Within LAK on r2SCAN geometries, a Zn atom (neighbours O at 1.93, 1.97, 1.99 and 2.07 Å; H at 1.81 Å; nearest metal Zn at 2.80 Å; 1.81 Å from the defect) at an O vacancy holding two H (charge +1; as two H on metals; the missing O was bonded to 1 Ga and 3 Zn; nearest metals Zn at 1.8 Å, Zn at 1.9 Å, Zn at 2.6 Å, Ga at 3.1 Å and In at 3.4 Å) in amorphous InGaZnO4 (remark: a learned potential made the glass; the structure isn't a minimum in HSE06; this form is never the stable one in HSE06) is found to have a s-orbital spin population in the atom's PAW sphere of -0.009 electrons, a spin-up minus spin-down p occupancy of the atom's PAW sphere of -0.004 electrons and a d spin density integrated over the atom's PAW sphere of 0.068 electrons.